Calculations on Ca at the bcc Mo Σ9 (114)[11̄0] symmetric tilt GB (one solute per 0.84 nm² of boundary area) with DFT (PBEsol) (remark: the same calculation in r2SCAN missed its lab check) yield a segregation energy at the preferred site with respect to the substitutional position in bulk Mo (negative = exothermic) of -2.34 eV.
Calculations on Co segregated to the coincidence interface between Mo(110) and TiN(001) (interfacial solute density of one atom per 0.84 nm², 12:10 surface cells in coincidence at 26.2°, TiN side strained by -1.9% and -4.1%) with DFT (PBEsol) (remark: not checked against measurements; an idealized interface, with no sites tried inside the TiN) yield a segregation energy at the preferred site with respect to the substitutional position in bulk Mo (negative = exothermic) of -1.82 eV.